Simulation summary

C22H8F8I4 (P-1) by r2SCAN + SOC → valence-band spin splitting 0.00 meV, VB spin-splitting coefficient α 0.00 eV Å, spin-orbit-induced spin splitting in the conduction band 0.00 meV, spin-splitting coefficient α for conduction electrons 0.00 eV Å
Y2As4O9 (P-1) by r2SCAN → B/G ratio 1.42, v$_l$ 4.16 km/s, transverse sound velocity 2.51 km/s, Debye-averaged speed of sound 2.77 km/s, characteristic Debye temperature Θ 337 K, minimum lattice thermal conductivity 0.85 W/m·K
SrGdCuTe$_3$ (#63) by r2SCAN+rVV10 → number of electrons in occupied 5d states per Gd atom 2.0, number of electrons in occupied 4f states per Gd atom 7.1, normalized first moment of the occupied Gd 4f projected density of states about the VBM -5.47 eV, number of electrons in occupied 3d states per Cu atom 9.8, normalized first moment of the occupied Cu 3d projected density of states about the VBM -2.18 eV, number of electrons in occupied 5s states per Te atom 1.8
Rb2IrF6 (P-3m1) by r2SCAN shifted to the HSE06 gap → computed onset energy in excess of the band gap E$_g$ 0.08 eV, absorption threshold for vertical transitions at α = 10 μm⁻¹ 5.63 eV, α$_{dir}$(589 nm) 0.00 per μm, theoretical maximum power conversion efficiency of a 0.5 μm thick solar cell from direct absorption 4.8 %
Tl$_2$SnVF$_6$ (#59) by r2SCAN+U → magnetization 0.19 T
Y$_6$C$_2$PTe$_3$ (#12) by r2SCAN → mean Y Bader volume 15.5 Å³, mean C Bader volume 23.2 Å³, mean P Bader volume 30.6 Å³, mean Te Bader volume 37.6 Å³
Rb$_2$WCl$_2$F$_4$ (#12) by r2SCAN+U → ΔE to next VB (same spin) 0.00 eV
C$_{16}$H$_{32}$O$_4$ (#2) by r2SCAN+rVV10 shifted to the HSE06 gap → absorption threshold for vertical transitions at α = 1 μm⁻¹ 6.50 eV, computed onset energy in excess of the band gap E$_g$ 0.02 eV, absorption threshold for vertical transitions at α = 10 μm⁻¹ 6.50 eV, α$_{dir}$(589 nm) 0.00 per μm, theoretical maximum power conversion efficiency of a 0.5 μm thick solar cell from direct absorption 0.0 %
Hf$_4$GeC$_2$Bi (#187) by r2SCAN → mean Hf Bader volume 13.6 Å³, mean Ge Bader volume 23.9 Å³, mean C Bader volume 14.5 Å³, mean Bi Bader volume 28.7 Å³
Li$_3$Y$_2$MnS$_6$ (#2) by HSE06 → computed minimum direct energy gap 1.01 eV
TaAuAl (#129) by r2SCAN → real relative permittivity (n² − k²) at 633 nm 2.3, imaginary part of the dielectric constant at a wavelength of 633 nm 24
Ba$_4$SrCa$_3$ (#31) by r2SCAN → total magnetic moment per atom 0.0 μB/atom